With r²SCAN+rVV10, we obtain for RaAc₂Te₃S₃ (P2₁/m) a density of 7.02 g/cm³, an energy above competing phases of -11 meV/atom, a cohesive energy of 4.80 eV/atom and a states at Fermi level of 0.12 per eV per atom.
Calculations on ScBeAs (P63/mmc) with r2SCAN yield a density of 4.73 g/cm³, a cohesive energy of 4.38 eV/atom and a states at Fermi level of 0.201 per eV per atom.
Calculations on lithium platinum silicide (Li₂PtSi₃) (P6₃/mmc) with r2SCAN yield a density of 5.64 g/cm³, an energy above competing phases of -57 meV/atom, a cohesive energy of 4.33 eV/atom and a states at Fermi level of 0.03 per eV per atom.
With vdW-DF-cx, we obtain for Tl3(OH)2Cl (C2/m) a density of 7.76 g/cm³ and an energy above competing phases of 32 meV/atom.
Calculations on NASICON-type LiTi₂(PO₄)₃ with r²SCAN+rVV10 yield a density of 2.97 g/cm³, an energy above competing phases of -11 meV/atom and a cohesive energy of 5.93 eV/atom.
With PBEsol, we obtain for calcium tungsten nitride (CaWN₃) (P1) a density of 6.65 g/cm³.
Calculations on barium cerium zirconium oxide (Ba₂CeZrO₆) (C2/m) with r2SCAN yield a density of 6.25 g/cm³, an energy above competing phases of 12 meV/atom and a cohesive energy of 6.58 eV/atom.
With PBEsol, we obtain for terbium scandium sulfide (TbSc₄S₅) (I4/m) a density of 4.65 g/cm³ and a states at Fermi level of 0.47 per eV per atom.
With r²SCAN+rVV10, we obtain for bulk Janus 2H-MoSeS a density of 5.88 g/cm³, an energy above competing phases of 12 meV/atom and a cohesive energy of 4.79 eV/atom.
With r2SCAN, we obtain for aluminum vanadium oxide (Al₃VO₇) (R3m) a density of 3.37 g/cm³, an energy above competing phases of 57 meV/atom and a cohesive energy of 6.22 eV/atom.
With r²SCAN+rVV10, we obtain for CaIn2As2 (P63/mmc) a density of 5.27 g/cm³, an energy above competing phases of -52 meV/atom and a cohesive energy of 3.50 eV/atom.
Calculations on yttrium cobalt ruthenium iodide (Y₂CoRuI) (P6₃mc) with r²SCAN+rVV10 yield a density of 6.41 g/cm³, an energy above competing phases of 11 meV/atom, a cohesive energy of 5.00 eV/atom and a states at Fermi level of 0.42 per eV per atom.
Calculations on CrSeS (C2/m) with r²SCAN+rVV10 yield a density of 4.74 g/cm³, an energy above competing phases of 33 meV/atom and a cohesive energy of 3.96 eV/atom.
With r2SCAN, we obtain for KLaNb4O12 (Pccm) a density of 4.95 g/cm³ and a cohesive energy of 6.62 eV/atom.
With r2SCAN, we obtain for Sc₂ReC₂N (P6₃/mmc) a density of 8.00 g/cm³, an energy above competing phases of 9 meV/atom, a cohesive energy of 6.95 eV/atom and a states at Fermi level of 0.05 per eV per atom.
Calculations on the Ti-Ga-Al compound TiGaAl (I4₁/amd) with r2SCAN yield a density of 5.20 g/cm³, an energy above competing phases of 1 meV/atom, a cohesive energy of 4.18 eV/atom and a states at Fermi level of 0.29 per eV per atom.
Calculations on 1T-Ta₂CS₂ (P3̄m1) with r²SCAN+D3 yield a density of 9.15 g/cm³, an energy above competing phases of -35 meV/atom and a states at Fermi level of 0.26 per eV per atom.
Calculations on lead niobium sulfide (PbNbS₂) (P6̄m2) with r2SCAN yield a density of 6.85 g/cm³, an energy above competing phases of -20 meV/atom, a cohesive energy of 4.84 eV/atom and a states at Fermi level of 0.32 per eV per atom.
Calculations on lithium platinum telluride (Li₂PtTe) (F4̄3m) with r²SCAN+rVV10 yield a density of 8.64 g/cm³, a cohesive energy of 3.63 eV/atom and a states at Fermi level of 0.098 per eV per atom.
With PBEsol, we obtain for Sc2B (R-3m) a density of 3.04 g/cm³ and a states at Fermi level of 1.12 per eV per atom.
With r²SCAN+rVV10, we obtain for the Li-Sr-Bi compound LiSrBi (Pnma) a density of 5.88 g/cm³, an energy above competing phases of -91 meV/atom and a cohesive energy of 3.05 eV/atom.
Calculations on KGeBrF2 (P21/m) with r²SCAN+rVV10 yield a density of 3.28 g/cm³, an energy above competing phases of 69 meV/atom and a cohesive energy of 3.80 eV/atom.
In the lab, CaHAsO4 (weilite, P-1) shows a density of 3.48 g/cm³ (measured specific gravity). With r2SCAN, we obtain for CaHAsO₄ (P1) a density of 3.53 g/cm³, an energy above competing phases of 2 meV/atom and a cohesive energy of 4.68 eV/atom.
Calculations on lithium nickel phosphide (Li₂NiP₂) (I4̄m2) with r2SCAN yield a density of 3.34 g/cm³, a cohesive energy of 3.50 eV/atom and a states at Fermi level of 0.338 per eV per atom.